Calculated properties

According to PBE+D3(BJ), In6Se5S (No. 8) has a calculated smallest direct gap of 0.381 eV. At the DFT-PBEsol level, a (110)-oriented slab of PdNbY (t ≈ 9 Å, outermost Pd atoms replaced with Ni) shows a density of states within about 0.2 eV of the Fermi level of 0.916 states/eV per atom. At the r2SCAN+D3(BJ) level, a 2D slab of FeOCl-type ZrNBr (number of layers: 3) shows a hole mass (harmonic mean over directions) of 0.527 m_e. According to DFT-PBE, a neutral Se-on-S antisite (site 1 of 3) in a sheet of HfSSe (27-atom cell) has an ionization energy of 5.91 eV. At the rev-vdW-DF2 level, a sheet of MnTiSe3 (R3m) (3 layers) (remark: not the ground state) shows a net magnetic moment of 0.94 μB/atom. At the DFT-PBEsol level, a (010)-oriented slab of Zn2MgO3 (film thickness ~15 Å, {110}-oriented with respect to the parent cubic axes, Cd in place of the outermost Zn) shows a calculated band gap of 0.84 eV. At the MACE-MPA-0 (machine-learned potential) level, CoMnAs (No. 189) shows an elastic constant C44 of 54.97 GPa and a highest zone-centre vibration of the computed cell of 275.2 cm⁻¹. At the DFT-PBEsol level, Ta2O5 (No. 59) shows a formation energy of -2.85 eV/atom. When Ta2O5 (β) is measured, the formation enthalpy is -489 kcal/mol, or -3.029 eV/atom (powder, 298.15 K, combustion bomb calorimetry). At the DFT (LDA) level, Cd substituting for Au in Au3K3Sb2 (No. 166) (1 in every 12 substituted) (remark: doubtful: it includes the strain energy of another functional's geometry) shows a substitution energy of 0.38 eV. At the MACE-MPA-0 (machine-learned potential) level, the (010) surface of PbSO3 (P21/m) (8.0 Å film) shows a surface energy of 0.26 J/m2. At the DFT-PBEsol level, MgZrN2 (R-3m) shows a calculated widest gap near the Fermi level of 1.133 eV and a calculated gap between filled and empty levels of 1.133 eV. According to DFT-PBEsol, L21 Fe2MnSi has a net magnetic moment of 0.75 μB/atom. Measurements on it find a saturation moment per atom of 0.44 μB (L21, spontaneous magnetisation at 4.2 or 5 K). According to hybrid DFT (HSE06), a neutral missing Se atom (site 3 of 5) in Cd8Se5Te3 (No. 8) (32-atom supercell) has a calculated widest gap near the Fermi level of 1.279 eV and a calculated gap between filled and empty levels of 1.279 eV. At the HSE06@PBE level, the (100) surface of Zn2HgSe3 (No. 44) (slab thickness = 8.2 Å) shows an electron affinity of 3.97 eV. At the DFT (LDA) level, HgCdZnMgSe4 (No. 6) shows a volume of 25.8 Å³/atom. At the DFT (LDA) level, a neutral Al antisite on the Pd site in Al3NiPd (No. 156) (30-atom supercell) shows a mean outward shift of the defect site's first shell of neighbours of 0.039 Å and a largest shift of a host atom of 0.152 Å. At the rigid-ion Morse (force field) level, the (001) surface of tetragonal rutile SnO2 (slab thickness = 4.9 Å) shows a surface energy of 2.68 J/m2. According to DFT-PBEsol, the (110) surface of BiSrBaCl (No. 123) (slab thickness = 6.6 Å) has a mean distance to the nearest neighbour of 3.205 Å, a distance between the film's outermost nuclei of 3.922 Å and a shortest distance between two atoms of 3.083 Å. According to DFT (r2SCAN), a 2D slab of SnPbBr6 (No. 146) (number of layers: 2) (remark: doubtful) has an electron affinity of 5.36 eV. At the DFT (r2SCAN) level, the (010) surface of VTaP2 (No. 44) (slab thickness = 9.9 Å) shows a density of states within about 0.2 eV of the Fermi level of 0.540 states/eV per atom. According to DFT (r2SCAN), the (010) surface of WP2 (Cmc21) (11.1 Å film) has a work function of 4.93 eV. According to DFT (LDA), a neutral missing Bi atom (site 2 of 2) in MoTiBi2O8 (No. 5) (24-atom supercell) (remark: doubtful) has a net spin moment of the cell of 0.144 μB and a largest spin moment on one atom of 0.021 μB. According to DFT-PBEsol, a neutral missing Co atom in Co4NbTa (No. 216) (24-atom supercell, elemental reference states) has a formation energy of 2.32 eV. At the DFT (r2SCAN) level, monoclinic NaOH shows a lattice constant a of 3.380 Å and a lattice constant b of 3.372 Å. At the DFT-PBE level, NiCu (P-6m2) (remark: doubtful) shows a density of states within about 0.2 eV of the Fermi level of 0.816 states/eV per atom and a largest spin moment on one atom of 0.000 μB. According to LDA+U, the (11-20) surface of delafossite InCuO2 (slab thickness = 5.0 Å) has a calculated band gap of 0.46 eV. At the DFT-PBEsol level, a neutral missing In atom (site 3 of 3) in BiIn7 (No. 187) (24-atom supercell) shows a mean outward shift of the defect site's first shell of neighbours of -0.033 Å and a largest shift of a host atom of 0.049 Å. According to DFT-PBE, the (001) surface of RuNiGe2 (P21/m) (6.3 Å film) (remark: doubtful: it includes the strain energy of another functional's geometry) has a surface energy of 1.53 J/m2. At the DFT (r2SCAN) level, the (110) surface of antifluorite Li2Se (slab thickness = 12.8 Å) shows a surface energy of 0.51 J/m2. According to DFT (r2SCAN), a 2D slab of WTaS4 has a work function of 5.98 eV. According to DFT (r2SCAN), a 2D slab of Cr2I5Br (remark: doubtful: it includes the strain energy of another functional's geometry) has an energy of mixing from CrI3 and CrBr3 as such sheets of 4.139 meV/atom. According to DFT-PBE, a neutral missing P atom (site 3 of 3) in a sheet of GeP (36-atom supercell) has a work function of 5.15 eV.